When the reactant complex of the gas-phase abstraction Nb(CH3)3Cl2 + H → Nb(CH2)(CH3)2Cl2 + H2 (doublet) is calculated with ωB97X-D3(BJ), the entropy at 298 K and 1 bar relative to the separated reactants is -55.4 J/(mol K), the total Hirshfeld charge on the first reactant's atoms is -0.03 e and the net spin population on the first reactant's atoms is 0.04. When an intermediate of the gas-phase ligand exchange RuF5 + SiH2I2 → RuF4I + SiH2FI (quartet, with both the old and the new bonds) is calculated with ωB97X-D3(BJ), the entropy at 298 K and 1 bar relative to the separated reactants is -151.1 J/(mol K), the total Hirshfeld charge on the first reactant's atoms is -0.48 e and the net spin population on the first reactant's atoms is 2.05. When the product complex of the gas-phase protolysis Ir(EtCp)(CO)2 + N2H4 → Ir(NH2NH)(CO)2 + EtCpH (singlet; EtCpH: 1-ethylcyclopentadiene) is calculated with ωB97X-D3(BJ), the entropy at 298 K and 1 bar relative to the separated reactants is -148.1 J/(mol K) and the total Hirshfeld charge on the first reactant's atoms is -0.06 e. We ran ωB97X-D3(BJ) on the reactant complex of the gas-phase reaction Hf(MeCp)2(CH3)2 + SiF(OH)(OSiH3)2 → Hf(OSiF(OSiH3)2)(MeCp)(CH3)2 + MeCpH (singlet; second reactant: a molecular model of a silanol beside a fluoride; surface modeled: silica; MeCpH: 1-methylcyclopentadiene) and found that its entropy at 298 K and 1 bar relative to the separated reactants is -199.3 J/(mol K) and its total Hirshfeld charge on the first reactant's atoms is 0.10 e. When an intermediate complex in the gas-phase protolytic reaction between PtF$_{6}$ and CH$_{3}$CH$_{2}$OH forming Pt(CH$_{3}$CH$_{2}$O)F$_{5}$ and HF (triplet, whose only reacting bonds are the old Pt-F and the new H-F) is calculated with ωB97X-D3(BJ), the entropy at 298 K and 1 bar relative to the separated reactants is -97.0 J/(mol K), the total Hirshfeld charge on the first reactant's atoms is -0.25 e and the net spin population on the first reactant's atoms is 1.00. When an intermediate of the gas-phase oxidative addition Ru(Me-amd)2(CO) + HI → RuH(Me-amd)2I(CO) (singlet, with both the old and the new bonds; Me-amd: N,N'-dimethylacetamidinate) is calculated with ωB97X-D3(BJ), the entropy at 298 K and 1 bar relative to the separated reactants is -165.6 J/(mol K) and the total Hirshfeld charge on the first reactant's atoms is 0.24 e. We ran ωB97X-D3(BJ) on the Ta(CH$_{3}$O)$_{2}$F$_{3}$···CH$_{3}$OH precursor complex on the gas-phase protolysis pathway to Ta(CH$_{3}$O)$_{3}$F$_{2}$ + HF (spin-zero state) and found that its entropy at 298 K and 1 bar relative to the separated reactants is -163.2 J/(mol K) and its total Hirshfeld charge on the first reactant's atoms is -0.23 e.